| crystal | system | functional | remark | O 1s binding energy shift without final-state effects, relative to the O average in the defect-free film [eV] | defect-induced initial-state shift in the O 1s binding energy of the same atom [eV] |
|---|---|---|---|---|---|
| amorphous InGaZnO$_4$ (a-InGaZnO$_4$) | O atom (bonded to 1 In, 1 Ga and 1 Zn; 3.04 Å from the defect) at an O vacancy holding two H (charge 0; as two H on metals; the missing O was bonded to 1 In, 1 Ga and 1 Zn; nearest metals Ga at 1.9 Å, Zn at 2.3 Å, In at 2.5 Å, Ga at 2.8 Å and Ga at 3.1 Å) | DFT-r2SCAN | not checked against measurements; a learned potential made the glass; includes a lasting rearrangement of the glass; with the core hole its sign may differ | -0.18 | -0.17 |